First-principles data

formula, space group, case, functional, remark, result
(001)-oriented polar orthorhombic Hf0.5Zr0.5O2 (space group Pca2_1) between short-circuited titanium-terminated TiN(111) electrodes, -, "8 cation planes thick, ordered alloy, rock-salt TiN strained to fit the film, abrupt single-domain model, polarization counted from cubic fluorite, with Ta in place of the metal of the electrode's first plane at its top interface, at the top electrode", LDA on r²SCAN+rVV10 geometries, the same calculation in r2SCAN+rVV10 missed its lab check; includes any change in the interface's bonding, ΔΦB for electrons (P away from electrode − P toward electrode) -0.28 eV
bismuth-doped Si3Ge (P-4m2) containing 3.8×10²⁰ cm⁻³ of substitutional Bi_Si (1.04% of that sublattice), -, "ordered alloy, periodic array of neutral dopants, site beside 2 Si and 2 Ge, at the undoped r2SCAN lattice, site symmetry mm2, no spin-orbit coupling", HSE06 on r²SCAN geometries, "not checked against measurements; another form is close in energy, and other methods may prefer it", Ω_cell × rms electron–dopant matrix element Mkk′ for k and k′ 0.57 Å⁻¹ apart at 0.21 eV from the band edge 45 eV Å³
3C-silicon carbide, -, "Si self-interstitial (Si_i), net spin 1 μB at charge +3 and 2 μB at charge +2", DFT-r2SCAN, the spin is unsure; depends on the cell's size; such energies were too low in their lab check, "vertical emission energy for recombination of a conduction band electron with the defect in charge state +3 0.34 eV; vertical absorption energy for exciting an electron from the defect at charge +2 to the conduction band 0.59 eV; vertical emission energy for radiative capture of a hole by the defect in charge state +2 1.13 eV; vertical excitation energy from the VBM to the defect level, initial charge state +3 1.38 eV"
InAl3P4, P-43m, "Sr on Al's site, an ordered alloy", r²SCAN with HSE06 band edges, the host's gap may be too narrow; this method missed its lab check, trap level Et − Ev (0/-) 0.75 eV; trap depth Ec − Et (0/-) 1.65 eV
reaction of Si(OH)3–OSi(OSiH3)3 (model compound for SiO2) with HF and the H3O⁺ ion that cleaves the Si–O linkage in water, -, "3 further explicit waters, etchant at 1 mol/L, its parts already together, an alternative to the lowest path found, associative path", ωB97M-V/SMD//B3LYP-D4, this method missed its lab check, Gibbs energy of activation at 25 °C taken as the largest increase from the reactants or any preceding minimum 62.3 kJ mol⁻¹
clean Cu(100) surface, -, "N atom (bonded to 2 C and Si, and to Cu of the surface) of intact adsorbed SiMe3(NMe2), coverage 0.99 per nm²", r²SCAN on r²SCAN+rVV10 geometries, the hole is probably overscreened in this small cell, "Bader atomic charge q(N) in the core-hole final state, hole charge counted -1.29 e; Bader electrons gained by the adsorbate upon core-hole creation (overestimates the charge transfer) 0.36"
"elementary step cyclo[C(CH3)(SiCl2)CHCHCHCH]* → cyclo[C(CH3)(SiCl)CHCHCHCH]* + Cl* on Si-terminated HfSi (210), axes b < c < a", -, -, rev-vdW-DF2, -, "breaking Si-Cl bond distance at the TS 2.67 Å; magnitude of the TS imaginary frequency with the slab atoms held fixed 100 cm-1; net Bader charge of the adsorbate at the transition state -0.94 e; ZPE correction to Ea,fwd 0.00 eV"
H transfer from adsorbed C2H2 to the Mo/Si-terminated tetragonal MoSi2(110) surface to give CHC* and H*, -, -, harmonic transition-state theory on r²SCAN+rVV10//rev-vdW-DF2, the same calculation in rev-vdW-DF2 missed its lab check on barriers, "log10 k_fwd (s⁻¹) at 200 °C -5.2; log10 k_fwd (s⁻¹) at 300 °C -1.8; log10 k_fwd (s⁻¹) at 400 °C 0.5; log10(k_rev/s⁻¹) at 300 °C, per site at unit coverages 5.5; log10 of the fraction of gas-phase collisions with the surface that lead to reaction at 300 °C 0.0"
diamond (carbon), -, "defect pair of substitutional N and the vacancy (N_C–V_C), net spin 1 μB at charge 0 and 2 μB at charge -1", DFT-HSE06, may be a broken-symmetry spin state; such energies were too low in their lab check, "vertical emission energy for recombination of a conduction band electron with the defect in charge state 0 2.59 eV; vertical absorption energy for exciting an electron from the defect at charge -1 to the conduction band 2.80 eV; vertical emission energy for radiative capture of a hole by the defect in charge state -1 2.50 eV; vertical excitation energy from the VBM to the defect level, initial charge state 0 2.70 eV"
gaseous InHCl, -, name: chlorohydridoindium, binary-encounter-Bethe (BEB) theory on G0W0 levels//ωB97X-D3(BJ), not checked against measurements, total electron impact ionisation cross-section at 70 eV 8.58 Å²; total electron impact ionisation cross-section at 100 eV 8.23 Å²; total electron impact ionisation cross-section at 200 eV 6.54 Å²; total electron impact ionisation cross-section at 500 eV 3.92 Å²; total electron impact ionisation cross-section at 1000 eV 2.41 Å²
MgZnO2 (magnesium zinc oxide), No. 26, "La substituting for Zn (La_Zn), an ordered alloy, in the growth that favours it most, with chemical potentials relative to the elements of -4.26 eV for La and 0 eV for Zn", r²SCAN with HSE06 band edges, the host itself is unstable; the chemical potentials are unsure; not converged with the cell's size; not checked against measurements, "E_f(q = +1, EF = E_VBM) -1.49 eV; formation energy with the Fermi level at midgap 0.45 eV"
the reaction cyclo[CCHCH(O)CHCH]* → cyclo[CCHCHCHCH]* + O* on Pt(111), -, -, optB88-vdW//rev-vdW-DF2, not checked against measurements, energy of reaction with all species adsorbed separately -0.08 eV
ZrSi2, Cmcm, "Cl migration by the interstitial mechanism, at rest Cl takes a site of Si and pushes that atom out", DFT-r2SCAN, not checked against measurements; reaching this path from the most stable site may cost more, migration energy Em within the (010) plane excluding ZPE 1.23 eV; zero-point-corrected activation energy for migration in the (010) plane 1.22 eV
amorphous La2O3 network, -, "reaction La-O + HCl → La-Cl + H-O of one molecule with one La-O bond, at one 2.78 Å bond picked for a low transition state and for a low product, with the attacked La bonded to 7 O, and the leaving O to 4 La at angles of 83°, 103° and 163° to the bond", PBE0-D3(BJ) on r²SCAN+rVV10 geometries, a learned potential made the glass; the molecule falls apart with no barrier, "calculated band gap Eg of the simulation cell (Γ point, product) 5.58 eV"
amorphous In-Ga-Zn oxide (In:Ga:Zn = 3:1:1), -, "O atom (bonded to 4 In; 2.84 Å from the defect) at an O vacancy with one H 2.8 Å away (charge -1; as H on metal; the missing O was bonded to 3 In; the metals nearest to the vacant site are In at 1.6 Å, In at 1.8 Å, In at 2.3 Å, In at 3.2 Å and Ga at 3.6 Å)", DFT-r2SCAN, "not checked against measurements; a learned potential made the glass; it may ionize in a larger cell; metals trap two of the electrons, and in HSE06 such forms are almost never as stable as charge +1; without the cell's charged background, about 0.2 eV higher per unit of positive charge; with the core hole its sign may differ", "O 1s binding energy shift in the initial-state approximation, relative to the O mean in the pristine film -0.14 eV; initial-state O 1s core-level binding energy shift relative to the same atom in the defect-free structure 0.08 eV"
hexagonal wurtzite Al0.67Sc0.33N(0001) slab between the Ti-terminated (111) surfaces of two TiN electrodes shorted together, -, "8 cation planes thick, ordered alloy with zigzag chains of the rarer cation, rock-salt TiN strained to fit the film, abrupt single-domain model, with Hf in place of all the outermost cations at its top interface, polarized toward the top interface", r²SCAN+rVV10, not checked against measurements; the electrode is strained by up to 5.6%, "zero-field OOP polarization of the mid-film geometry (layered-hexagonal ref.) 107.0 μC/cm²; electric displacement D at the film center 108.1 μC/cm²; perpendicular strain ε⊥ at the centre of the film, measured from bulk with the same in-plane lattice 0.4 %"
reaction Ni(CH3N(CH3)CH2C(CH3)O)(dmap)* → Ni(dmap)* + CH3N(CH3)CH2C(CH3)O* on Al-terminated NiAl(100), -, dmap: 1-dimethylamino-2-propoxide, RPBE//rev-vdW-DF2, "this method puts whole depositions too far uphill; close to its periodic image, so may depend on the cell's size", energy of reaction with all species adsorbed separately -1.39 eV
Ag_i in Si-rich a-SiN:H with 13 at.% H, -, "charge -1, Fermi level at mid-gap, mean over cells' lowest sites", r²SCAN+rVV10 on r²SCAN geometries, not checked against measurements; the glass is a bond-switching model, dissolution energy relative to bulk Ag 1.40 eV; E_sol vs. isolated Ag atom -1.77 eV
near-interface O vacancy in HfO2/GaN(0001), -, "0.8 Å into the amorphous HfO2 from interface 1, the Ga face, (0001), of GaN against HfO2, total charge +2, reaction: H in the O vacancy + H on a nearby anion → the vacancy + H2", r²SCAN + harmonic transition-state theory, one path at one site in one model; may include a change elsewhere in the stack; only H's modes are counted; no tunnelling; not checked against measurements, KIE (kH/kD) of the reverse reaction at 125 °C 1.9; KIE (kH/kD) of the reverse reaction at 400 °C 1.8
"MeOH adsorbed on bare Ge(111), with adatoms and rest atoms (2×2)", -, "coverage 0.60 per nm², intact", RPBE-D3//r²SCAN+rVV10, the same calculation in r2SCAN+rVV10 missed its lab check, "energy of adsorption, negative when adsorption is favorable -0.31 eV"
B1 tantalum carbide, -, Nb substituting for Ta (Nb_Ta), RPBE, not checked against measurements, relaxation volume 0.2 Å³; rate of change of formation energy with (001) in-plane biaxial tensile strain -5 meV/%; strain derivative of the defect formation energy under uniaxial tension along [100] -2 meV/%
"N(CH3)2* → CH3NCH2* + H* on η2-CuAl(001) (Al/Cu-terminated, axis convention b < c < a)", -, -, rev-vdW-DF2, not checked against measurements, energy of reaction with all species adsorbed separately 0.13 eV
the aqueous cleavage of the Si-Si bond of Si(SiH3)2(OH)-SiH3 (a cluster model of silicon) by OH⁻, -, "2 further explicit waters, etchant at 1 mol/L, associative path", ωB97M-V/SMD//B3LYP-D4, this method missed its lab check, electronic energy of the exit-channel complex relative to the separated-reactant asymptote -156.1 kJ mol⁻¹
the reaction Si2H6* → SiH3SiH2* + H* on Ru(10-15) precovered with 5.9 Si per nm², -, 1.35 nm² cell, RPBE//rev-vdW-DF2, -, transition-state energy relative to the gas-phase reactant -2.14 eV
a shorted capacitor of tetragonal (P42/nmc) ZrO2 (100) between Ru(0001) electrodes, -, "8 cation planes thick, clamped to the polar phase's lattice, pseudocubic indices, fourfold axis in the plane along the polar phase's long axis, hcp Ru strained to fit the film, abrupt single-domain model", r²SCAN+rVV10, not checked against measurements; the electrode is strained by up to 5.5%; the film's middle turned polar, through-thickness electric field in the film (absolute value) 1.3 MV/cm
monoclinic ZrO2, P21/c, "N on O's site, on the O site with 3 Zr neighbours at a mean 2.09 Å, net spin 1 μB at charge +2 and 0 μB at charge +1, in a metastable form at charge +2", DFT-HSE06, one charge is never the lowest (negative U), ΔQ in the one-dimensional configuration coordinate diagram (+2/+1) 2.13 amu^½ Å; maximum displacement of any atom between the q = +2 and q = +1 geometries 0.16 Å
amorphous oxide with a metal composition of In:Ga:Zn = 2:1:3, -, "O atom (bonded to 4 Zn; 3.12 Å from the defect) at an O vacancy (charge 0; the missing O was bonded to 1 In, 1 Ga and 2 Zn; nearest metals Zn at 1.6 Å, Zn at 1.6 Å, In at 2.0 Å, Ga at 2.3 Å and Zn at 3.3 Å)", LAK on r²SCAN geometries, such values missed their lab check; a learned potential made the glass, nuclear quadrupole coupling constant C_Q of ¹⁷O -2.74 MHz
interstitial H in amorphous In2O3 (in cells of 150 atoms), -, "charge +1, as a hydroxyl whose O is bonded to In at 2.11 Å, In at 2.26 Å, In at 2.36 Å, with the next O 1.73 Å from H", DFT-r2SCAN, a learned potential made the glass; this method's wavenumbers just missed their lab check, ν_O-H (harmonic) 3082 cm-1; bond length d(O-H) 0.998 Å; QTAIM charge of H 0.62 e
TaN (tantalum nitride), No. 187, "(10-11) surface plane, WC-type structure, 17.2 Å slab, relaxed in the 1×1 cell, cut between atomic planes 1.59 Å apart, with Ta outermost on one side and N on the other, on the side cut with Ta outermost, for the N atom 0.31 Å below the outermost atom", DFT-r2SCAN, r2SCAN probably overstates the clean faces' magnetism, outward displacement from the ideal bulk position -0.05 Å; in-plane shift Δr∥ from the bulk lattice site 0.04 Å; net Bader charge -1.63 e; minimum N-Ta distance 2.182 Å; on-site magnetic moment m 0.02 μB
a shorted capacitor of wurtzite Al0.86Sc0.14N (0001) between WSi2(110) electrodes, -, "8 cation planes thick, ordered alloy with zigzag chains of the rarer cation, tetragonal WSi2 strained to fit the film, abrupt single-domain model", r²SCAN+rVV10, not checked against measurements, average out-of-plane polar cation–anion displacement in the bulk 0.56 Å
sulfur ad-atom on a free-standing InSe sheet one layer thick, -, -, rev-vdW-DF2, -, stable defect charge q (EF = midgap) 0.00 e
clean InN(0001) with a 2×2 In-adatom reconstruction, -, "reaction HCl(g) → Cl* + H* (dissociative adsorption; Cl goes to the In adatom and H to the In rest atom) at an adatom and the nearest rest atom (bare In and bare In), 1.30 nm² cell", HSE06-D3(BJ)//r²SCAN+rVV10, r2SCAN+rVV10 missed its lab check on barriers; a barrierless path may exist; its electronic state is in doubt; the path was followed in a higher electronic state; the surface has already gained unpaired spins, Ea (relative to the adsorbed state) 0.09 eV